First-principles data

formula & system & functional & remark & difference of the Y 3d binding energy from that of gaseous YF3 (the solid's counted from the Fermi level, and the gas's from the vacuum level) [eV] \\
\hline
amorphous Al2O3 between Mo(110) electrodes with 6.2 more O per nm² & added Y atom (bonded to 5 O at 2.12 to 2.39 Å and 1 Mo at 3.46 Å; 2.4 Å into the amorphous Al2O3 from the electrode's outer plane) at Y on Al's site (2.4 Å into the amorphous Al2O3 from the electrode's outer plane) in a stack & r2SCAN ΔSCF & atoms' shifts narrowly missed their lab check; one small model of the interface; the stack has a lower, rebuilt form; the oxide's binding energies are probably too high & -9.16 \\